Within HSE06 ΔSCF on r2SCAN geometries, the sulfur-scandium pair (S_O–Sc_Hf) in monoclinic HfO2 (charge -1, on the O site with 3 Hf at 2.04 to 2.14 Å, atom: S with 1 Sc at 2.35 Å, 4 Hf at 2.37 to 3.15 Å and 8 O at 2.72 to 3.03 Å, part of the defect) (remark: such values missed their lab check, which had only other elements) is found to have a S 2p core-level shift with respect to S_O in the 0 charge state of -0.44 eV.
RuCp2 adsorbed on α-quartz SiO2(10-10) with 7.6 vicinal silanols per nm² (non-dissociative adsorption, θ = 0.76 nm⁻²) was studied in r2SCAN+rVV10, where its net Bader charge of the adsorbate equals 0.07 e and its ΔE_vac on adsorption equals -0.59 eV.
Within r2SCAN+rVV10, the reaction CH3(g) + H* → CH4(g) (abstraction by a radical) at a surface Si atom on H-covered Si(111) (1.15 nm² supercell) is found to have a change in activation energy on including ZPE, with the adsorbed state as the initial state of 0.00 eV, a zero-point vibrational energy (ZPVE) correction to the TS energy, relative to the separated reactants of 0.03 eV, a zero-point energy correction to the adsorption energy before reaction of 0.03 eV and a ZPE correction to the reaction energy, separated reactants → separated products of 0.19 eV.
Within HSE06 hybrid DFT, Au migration by the interstitial mechanism in wurtzite BeO [P63mc] (path: the lowest for long-range travel within one plane, charge +1) (remark: a rival form or path lies close; not checked against measurements) is found to have a ΔP_min, lowest principal value of the transition-state elastic dipole tensor less the orientational average of the ground-state one (P > 0 for expansion) of -6.6 eV, an intermediate principal value of the saddle-point elastic dipole tensor relative to the orientation-averaged ground state (positive = expansive) of 1.3 eV and a largest eigenvalue of ΔPij = Pij(saddle) − ⟨Pij(ground state)⟩ averaged over orientations (positive for lattice expansion) of 13.1 eV.
Potassium diffusing by the vacancy mechanism in MoC [P-6m2] (occupying the Mo lattice site, associated with a missing Mo atom) was studied in PBEsol on r2SCAN geometries (remark: not checked against measurements; the host rearranges differently round the pair and the lone vacancy), where its solute–vacancy binding enthalpy at 0 K (positive when the pair is bound) equals 3.30 eV.
Pd on Hf's site in HfZrO4 [P21] (an ordered alloy) was studied in DD-RSH-CAM (remark: the carriers may be the host's own; a charge may not be stable), where its highest stable charge state equals 2 e.
An O atom (bonded to 2 In and 2 Zn; 3.81 Å from the defect) (the lower in coupling of 2 such) at an O vacancy (charge +2; the missing O was bonded to 1 In, 1 Ga and 1 Zn; nearest metals Zn at 1.8 Å, Ga at 2.0 Å, In at 2.6 Å, In at 3.3 Å and In at 3.4 Å) in amorphous 3:1:2 indium-gallium-zinc oxide was studied in HSE06 on r2SCAN geometries (remark: such values missed their lab check; a learned potential made the glass; the structure isn't a minimum in HSE06), where its ¹⁷O quadrupolar coupling constant C_Q equals -3.25 MHz.
The reaction N-TiI3* + NH3 → N-TiI2(NH2)* + HI (co-reactant's ligand exchange; following N-H* + TiI4 → N-TiI3* + HI; the grafted Ti is bonded to one N and two NH of the surface) on TiN(111), with a full layer of NH in the places of the next N (0.93 nm² cell) was studied in transition-state theory on RPBE//r2SCAN+rVV10 (remark: r2SCAN+rVV10 missed its lab check on barriers; a higher saddle may lie on the way; the reference surface isn't in its lowest form), where its lg(k/s⁻¹), adsorbed state → TS, at 300 °C equals -1.6 and its lg(k/s⁻¹), adsorbed state → TS, at 400 °C equals 0.5.
Within rev-vdW-DF2, a single Zr dopant replacing a host atom 2.3 Å under the Ru(10-11) surface (remark: this method missed its lab check on pure metals) is found to have an E_f(Zr_Ru) with respect to solid Zr and Ru of -0.65 eV and an energy change on moving the impurity to this site from an equivalent site 4.4 Å below the surface of -0.22 eV.
Within ωB97X-D3(BJ), the reactant complex of the gas-phase oxidative addition Rh(MeCp) + CH4 → RhH(MeCp)(CH3) (multiplicity = 3) is found to have a length of the C–H bond that is cleaved in the reaction of 1.12 Å, a C-H Mayer bond order (bond broken by the reaction) of 0.89, a distance between the Rh and C atoms that become bonded in the reaction of 2.43 Å, a Rh-C Mayer bond order (bond formed by the reaction) of 0.24, a distance between the Rh and H atoms that become bonded in the reaction of 2.06 Å and a Rh-H Mayer bond order (bond formed by the reaction) of 0.12.
gaseous AgO (name: silver monoxide) was studied in G0W0@ωB97X-D3(BJ)//ωB97X-D3(BJ) (remark: not checked against measurements), where its BE of occupied level 1 (levels counted from the highest, degeneracies grouped) equals 9.1 eV, its BE of occupied level 2 (levels counted from the highest, degeneracies grouped) equals 9.3 eV, its BE of occupied level 3 (levels counted from the highest, degeneracies grouped) equals 10.0 eV, its BE of occupied level 4 (levels counted from the highest, degeneracies grouped) equals 11.5 eV, its BE of occupied level 5 (levels counted from the highest, degeneracies grouped) equals 13.2 eV and its BE of occupied level 6 (levels counted from the highest, degeneracies grouped) equals 13.7 eV.
polar orthorhombic (Pca21) ZrO2 with Zn on 3.12% of the cation sites and compensating vacancies on 1.56% of the O sites ((001) film, εxx = εyy = 0%, single SQS cell (Zr31ZnO63), lowest unconstrained switching pathway found, 32 f.u. switched) was studied in HSE06 on r2SCAN+rVV10 geometries (remark: not checked against measurements), where its switching barrier Eb equals 26.5 meV per formula unit.
A Zn atom (bonded to 4 O; 3.47 Å from the defect) at an O vacancy (charge 0; the missing O was bonded to 2 In and 1 Zn; nearest metals Zn at 1.2 Å, In at 1.9 Å, In at 2.1 Å, Zn at 3.2 Å and Zn at 3.4 Å) in amorphous In-Zn-O with In:Zn = 1:3 was studied in r2SCAN meta-GGA (remark: not checked against measurements; a learned potential made the glass; with the core hole its sign may differ), where its initial-state Zn 1s core-level binding energy shift relative to the Zn average in the defect-free film equals -0.12 eV and its ΔEB(Zn 1s, initial state) with respect to the same site in the defect-free cell equals -0.06 eV.
[Pt(C2HO4)(H2O)3]⁺ in aqueous solution (square planar, singlet, ligand bound by 1 carboxyl O, protonated at carboxyl O; ligand, in any protonation state: oxalate) was studied in B3LYP-D4/C-PCM with no outer waters, where its O-H bond distance (most positive H) equals 0.976 Å, its zero-point vibrational energy (ZPVE) equals 306.2 kJ mol⁻¹ and its CN(Pt) equals 4.
Within r2SCAN meta-GGA, an O atom (bonded to 4 In; 3.94 Å from the defect) at an O vacancy (charge 0; the missing O was bonded to 3 In; nearest metals In at 1.8 Å, In at 1.9 Å, In at 2.2 Å, Zn at 3.4 Å and Zn at 3.5 Å) in amorphous In-Zn oxide (In:Zn = 5:1) (remark: not checked against measurements; a learned potential made the glass; it may ionize in a larger cell; includes a lasting rearrangement of the glass; with the core hole its sign may differ) is found to have an initial-state O 1s core-level binding energy shift relative to the O average in the defect-free film of 0.13 eV and a ΔEB(O 1s, initial state) with respect to the same site in the defect-free cell of 0.05 eV.
Within r2SCAN on HSE06 geometries, Hf on La's site next to Sr on La's site in hexagonal La2O3 [P-3m1] (charge +1, spin 1/2, about C1 symmetry, nucleus: La with 7 O at 2.33 to 2.75 Å, 2.66 Å from the atom with the most spin) (remark: a lower, rearranged state exists; the isotropic part lacks core polarization) is found to have an A_iso(¹³⁹La) of 11.9 MHz and an axial component T of the ¹³⁹La A-tensor (A∥ = a_iso + 2T) of 18.3 MHz.
Within HSE06 hybrid DFT, OH on S's site in free-standing monolayer SnS (puckered) is found to have an equilibrium charge state at midgap of 1 e, a most positive stable charge state of 1 e and a minimum stable defect charge q_min of -1 e.
polar o-phase HfO2 (Pca2_1) doped with Mg on 3.12% of cation sites, with 1.56% of the O sites vacant for charge compensation and a further 1.56% vacant uncompensated (at zero stress, single quasirandom Hf31MgO62 supercell without domain walls, tensor axes: 1 long axis, 3 along P (P = 0 in fluorite)) was studied in GGA-PBEsol (remark: not checked against measurements), where its stress-form piezoelectric constant (e33) equals -1.29 C/m², its stress-form piezoelectric constant (e31) equals -1.30 C/m², its stress-form piezoelectric constant (e32) equals -1.28 C/m², its stress-form piezoelectric constant (e15) equals -0.20 C/m² and its stress-form piezoelectric constant (e24) equals 0.69 C/m².
Within HISS, an O vacancy near the interface of SiO2 on relaxed Si0.25Ge0.75(001) (0.1 Å into the Si0.25Ge0.75 from interface 1, total charge 0, reaction: Si-Si + H2 → Si-H + H-Si) (remark: one path at one site in one model; may include a change elsewhere in the stack; the reactants have a lower arrangement; not checked against measurements) is found to have an initial-state energy relative to the isolated neutral site and gas-phase H2 of 0.16 eV.
an extra Ni atom in amorphous SiBCN with 8% H (mean over cells' lowest sites) was studied in r2SCAN+rVV10 on r2SCAN geometries (remark: not checked against measurements; the glass is a bond-switching model; the guest binds to a flaw of the glass in some cells; charge or spin leaves the guest in some cells; an electronic state is unsure), where its charge-state transition level (+/2+) referenced to the VBM equals 0.85 eV.
An In atom (with a share of the trapped electrons; neighbours O at 2.09, 2.22, 2.28 and 2.32 Å; nearest metal In at 2.69 Å; 5.01 Å from the defect) at interstitial H (charge -1; as a hydroxyl; nearest metals Ga at 2.4 Å, Ga at 2.6 Å, In at 2.7 Å, Ga at 2.9 Å and In at 2.9 Å) in amorphous In-Ga oxide (In:Ga = 1:2) was studied in HSE06 ΔSCF on r2SCAN geometries (remark: not checked against measurements; a learned potential made the glass; metals trap two of the electrons, and in HSE06 such forms are almost never as stable as charge +1; includes a lasting rearrangement of the glass; without the cell's charged background, about 0.2 eV higher per unit of positive charge), where its core-electron binding energy shift ΔCEBE of In 3d from the In mean in the defect-free film equals -0.35 eV.
Within r2SCAN-D4/SMD//B3LYP-D4, the aqueous-phase oxidation of SiH2(GeH3)-GeH3 (a cluster representing SiGe) at the Si-Ge bond by the HO2⁻ ion (2 additional explicit water molecules, 1 M etchant, stepwise oxidation) (remark: this method missed its lab check; the change with temperature is unreliable; ωB97M-V's barriers for Ge and SiGe are far above those from measured etch rates) is found to have a per-bond log10 TST rate (rate in s⁻¹) for 1 M etchant at T = 80 °C of 6.6.
Within r2SCAN meta-GGA, Lu-doped wurtzite GaN with Lu on 33.3% of cation sites (Ga32Lu16N48 SQS (one configuration), (0001) film strained biaxially by -3%, homogeneous +P to -P or reverse switching through the layered hexagonal structure) (remark: the same calculation in r2SCAN+rVV10 missed its lab check; real films switch at far lower fields) is found to have an intrinsic coercive field for forward switching, from the steepest slope of the energy path of 43.4 MV/cm and an intrinsic coercive field from the maximum slope of the switching path, backward of 44.1 MV/cm.
monoclinic (P21/c) ZrO2 with Ba on 6.25% of the cation sites and Ta on 12.5% of the cation sites (stress-free, one quasi-random Zr26Ta4Ba2O64 cell) was studied in DFT-LDA (remark: not checked against measurements), where its average ion-clamped dielectric constant ε∞ equals 5.40.
Within PBE0-D3(BJ) on r2SCAN+rVV10 geometries, one NO molecule in organosilicate glass (SiCOH) with one methyl group to each Si (modelled as Si22C22O33H66) (remark: not checked against measurements; the glass is a bond-switching model; the search can miss sites where the gas takes an electron or reacts; in some cells the gas only turns or shifts at the saddle, or the barrier is only a lower bound for its path, or a lower path may be missing, or what the saddle joins is unconfirmed, or the top is approximate, as no saddle converged, or one of the path's saddles is unconfirmed, so the barrier may be too low) is found to have an activation energy for permeation, from the gas phase to the top of the easiest path through the glass (median of 5 cells) of 0.19 eV and a migration barrier from the lowest-energy site to the highest saddle point on the most favorable path through the glass, median across 5 simulation cells of 0.39 eV.
Within rev-vdW-DF2 with HSE06 band edges, boron at the gallium position in luzonite-type AlGa3As4 (ordered alloy, chemical potentials referenced to the elemental phases) (remark: not checked against measurements) is found to have an energy of defect formation with the Fermi level at the gap centre of 1.36 eV and a thermodynamically stable charge state at EF = E_VBM + Eg/2 of 0.00 e.
O3 on the clean zb-ZnS(110) surface (non-dissociative adsorption, θ = 0.82 nm⁻²) was studied in r2SCAN+rVV10 (remark: at best metastable, as a reacted form is lower in r2SCAN+rVV10), where its slab deformation energy equals 0.23 eV, its adsorbate distortion energy equals 0.12 eV, its interaction energy between the distorted adsorbate and distorted surface equals -1.30 eV, its nonlocal vdW term of the adsorption energy equals -0.18 eV, its zero-point vibrational energy difference upon adsorption equals 0.04 eV and its highest harmonic wavenumber of the adsorbate equals 1127 cm^-1.
Within DD-r2SCAN + one-dimensional multiphonon theory with HSE06 coupling, the tungsten-oxygen pair (W_In–O_i) in ZnGaInO4 [P2/m] (cations ordered, In site, first shell of 6 O with mean distance 2.19 Å, m_tot = 0 μB at q = +3 and 1 μB at q = +2, metastable (not lowest-energy) state at q = +2) (remark: one charge is never the lowest (negative U); from an extrapolated curve; such values missed their lab check badly, and real capture can be far faster) is found to have an electron-capture cross section of the +3 charge state at 300 K, direct multiphonon process of 3.9e-14 cm².
the reaction Mo(CH2CHCH2)Cp(CO)2* → Mo(cyclo[CCHCHCHCH])(CH2CHCH2)(CO)2* + H* on Mo(321) precovered with 10.8 O per nm² (supercell area of 1.67 nm²) was studied in RPBE//rev-vdW-DF2 (remark: the barrier may be far too high, as the path may not begin at the reactant's lowest pose; any barrier to entering the layer is left out), where its saddle-point energy with respect to the gaseous reactant equals 2.81 eV.
A Hf atom (bonded to 5 O at 1.96 to 2.82 Å and 1 Si at 3.02 Å; 1.9 Å from the defect's centre; 0.6 Å into the amorphous SiO2 from the SiO2/HfO2 interface nearest the channel's upper face) at an O vacancy (charge 0; 0.1 Å into the amorphous SiO2 from the SiO2/HfO2 interface nearest the channel's upper face) in a stack of HfO2/SiO2 (IL)/Si(001) was studied in r2SCAN ΔSCF on HSE06 geometries (remark: atoms' shifts narrowly missed their lab check; one small model of the interface; a final state kept from drawing electrons into an empty level; the frozen core made Hf's shifts 21% too large in test molecules; includes this model's interface dipole), where its Hf 4f BE shift (reference: mean peak position inside the amorphous HfO2, defect absent) equals 0.44 eV.
Within DFT-LDA, wurtzite GaN co-doped with Sr (16.7% of cation sites) and Sn (16.7% of cation sites) (fully relaxed, single Ga32Sr8Sn8N48 SQS) (remark: not checked against measurements; the gap is narrow, which makes responses unsure; linear only in small strains; functionals disagree widely) is found to have a thickness coupling coefficient kt² of 1.4 %.
Within r2SCAN meta-GGA, an O atom (bonded to 2 Ga and 1 Zn; 3.42 Å from the defect) at an O vacancy holding one H (charge -1; as H on metal; the missing O was bonded to 1 Ga and 2 Zn; nearest metals Zn at 1.5 Å, Zn at 2.1 Å, Ga at 2.7 Å, Ga at 2.9 Å and Ga at 3.4 Å) in amorphous Ga-Zn-O with Ga:Zn = 1:1 (remark: not checked against measurements; a learned potential made the glass; metals trap two of the electrons; without the cell's charged background, about 0.2 eV higher per unit of positive charge; with the core hole its sign may differ) is found to have an initial-state O 1s core-level binding energy shift relative to the O average in the defect-free film of 0.33 eV and a ΔEB(O 1s, initial state) with respect to the same site in the defect-free cell of -0.10 eV.